We ran PET-OMAD-S (machine-learned potential) on an ordered Sn$_{0.5}$Ge$_{3.5}$C(100) slab (I-4m2, no. 119) (thickness t = 7.4 Å) and found that its surface energy per unit area is 0.76 J/m^2.
When the (110) surface of AgIn4 (I4/mmm) (4.6 Å film) is calculated with HSE06 (remark: doubtful: it includes the strain energy of another functional's geometry), the surface energy per unit area is 0.50 J/m^2.
When the (110) surface of TaRuCoZn (F-43m) (8.5 Å film) is calculated with PBEsol, the surface energy per unit area is 2.64 J/m^2.
When a Fe$_{5}$As(010) slab (Cmmm, no. 65) (thickness t = 5.9 Å) is calculated with PET-OMat-S (machine-learned potential), the surface energy per unit area is 2.75 J/m^2.
We ran optB88-vdW on an AgYSe$_{2}$(11-20) slab (P-3m1, no. 164) (thickness t = 16.1 Å) (remark: doubtful: it includes the strain energy of another functional's geometry) and found that its surface energy per unit area is 0.81 J/m^2.
When the (100) surface of YPd2Si (Pnma) (3.6 Å film) is calculated with r2SCAN, the surface energy per unit area is 1.62 J/m^2.
We ran mBEEF on the (100) surface of K2CdSnS4 (C2) (10.6 Å film) (remark: doubtful: it includes the strain energy of another functional's geometry) and found that its surface energy per unit area is 0.29 J/m^2.
We ran vdW-DF3-opt1 on a Sn$_{2}$Au$_{3}$Sb$_{2}$(110) slab (C2/m, no. 12) (thickness t = 4.0 Å) (remark: doubtful: it includes the strain energy of another functional's geometry) and found that its surface energy per unit area is 0.64 J/m^2.